Computed values

Crystal  Space group  Case  Theory  Remark  Result  observed
NiFeSiO₄  Pnma  ion: Cu, by: interstitial, directions: 1  r2SCAN+U (on a learned potential's structures, which DFT didn't relax again where its forces were small, with any size correction from that potential's own relaxations)  -  Em (Cu_i, lowest-barrier path) 1.069 eV  -
Bi₈Ge₇MoTe₂₀  Cm  -  r2SCAN+rVV10  the magnetic order is undecided  total magnetic moment per atom 0.10 μB per atom  -
CuGeON  Pmc2₁  -  HSE  -  formation energy from the elements -0.60 eV per atom  -
CaSc35Sb18P18  P3m1  -  r²SCAN  -  cell volume per atom 22.1 Å3/atom  -
Sc₃RuC₄  Immm  -  GGA-PBEsol  -  bulk modulus 197 GPa  -
RaCd₂V₂O₈  I4₁/acd  -  r2SCAN+U  -  G 32 GPa; Young's modulus of elasticity 84 GPa  -
KAg₃Mn(CN)₆  P312  -  r²SCAN  -  G 8 GPa; Young's modulus of elasticity 22 GPa  -
Ca₆Co₆IBr₂  P6̄m2  -  r²SCAN  the magnetic order is undecided  total magnetic moment per atom 0.45 μB per atom  -
ZnInGaO₄  R3m  -  r²SCAN  -  ion-clamped dielectric constant (r²SCAN) 4.06  ZnInGaO4 (phase not stated): electronic permittivity 3.6
CdAs₂  I4₁22  -  r2SCAN+rVV10  -  formation energy from the elements -0.13 eV per atom  formation enthalpy -17.5 kJ/mol (tetragonal, 298 K)
Ba₂Zr₃S₈  C2/m  -  DD-r2SCANH with spin-orbit coupling  -  DD-r²SCANH direct–fundamental gap difference Eg,dir − Eg 0.14 eV  -
MgIn₂Te₄(0001)  R3̄m  -  r2SCAN+rVV10  -  VBM depth below vacuum 4.96 eV  -
BaRuGa3  Cmcm  -  r²SCAN  -  ρ_calc 6.88 g cm⁻³; decomposition energy (negative if stable) 212 meV per atom; cohesive energy 3.68 eV per atom; density of states at the Fermi level 0.78 per eV per atom  -
ZnNiAs₂O₇  P2₁/c  -  r2SCAN+U  -  bulk modulus 115 GPa  -
Ba₂₄Ge₇ReO₄₀  I4̄m2  -  r2SCANh  the magnetic order is undecided  maximum local magnetic moment 1.00 Bohr magnetons; saturation magnetization 0.03 T  -
CsTmCdTe₃  Cmcm  -  r2SCAN+rVV10  -  ρ_calc 6.05 g cm⁻³; decomposition energy (negative if stable) -17 meV per atom  density 6.036 g/cm³ (orthorhombic, calculated from X-ray cell)
Sc₃AlO₆  Ia3̄  -  r2SCAN+rVV10  -  G 95 GPa; Young's modulus of elasticity 244 GPa  -
Y₁₅VSe₁₆S₁₆  P1  -  r²SCAN  -  G 25 GPa; Young's modulus of elasticity 65 GPa  -
Sr₂Rh₂Cu  Immm  neutral Sr vacancy (VSr), at the Sr-rich extreme  r²SCAN  -  defect formation energy 2.03 eV  -
Cr5Al2C3  R-3m  neutral Al vacancy, Al-rich  r²SCAN  -  defect formation energy 2.53 eV  -
La₄As₃Se  I4/mmm  -  r2SCAN+rVV10  -  formation energy from the elements -1.99 eV per atom  -
Ag₂HgSnSe₂S₂  P1  -  r2SCAN+rVV10  -  cell volume per atom 25.5 Å3/atom  -
inverse perovskite Yb₃SnO  -  -  r²SCAN  -  ρ_calc 10.08 g cm⁻³; decomposition energy (negative if stable) -69 meV per atom; cohesive energy 4.21 eV per atom; density of states at the Fermi level 0.39 per eV per atom  -
Mg₂Hg(2 1 0)  Pnma  -  the study of adsorption in BEEF-vdW (on RPBE's structures)  -  σ_BEEF-vdW(ΔE_ads(H)) 0.18 eV; σ(E_ads) of CO from the BEEF-vdW ensemble 0.11 eV; σ_BEEF-vdW(ΔE_ads(H) − ΔE_ads(CO)) 0.16 eV  -
GaAl₂N₃  Cm  -  HSE06+D3  -  cell volume per atom 10.5 Å3/atom  -
Zr₂InN  P6₃/mmc  -  r2SCAN+rVV10  -  total magnetic moment per atom 0.00 μB per atom  -
Dy₂Sc₃S₆  C2/m  -  r²SCAN  -  ρ_calc 4.78 g cm⁻³; decomposition energy (negative if stable) 2 meV per atom; density of states at the Fermi level 0.42 per eV per atom  -
211 MAX phase Ta₂AlC(202̄1)  -  -  r²SCAN  -  surface energy σ 2.41 J/m2  -
Pt₄Cu₃Ge  P4/mmm  -  r²SCAN  -  G 32 GPa; Young's modulus of elasticity 91 GPa  -
Hf₄MnN₂  Cmcm  -  r²SCAN  -  cell volume per atom 14.7 Å3/atom  -
In18TiMo2O36  P1  -  r²SCAN  -  cell volume per atom 12.3 Å3/atom  -
Cu₂GeTeS₂  Cc  -  the study of doping limits (r2SCAN, against HSE06's band edges)  -  Fermi-level limit for hole doping, measured upward from the top of the valence band -0.48 eV; n-type Fermi-level limit below EC 0.43 eV; larger of the n-type and p-type doping limits 0.43 eV  -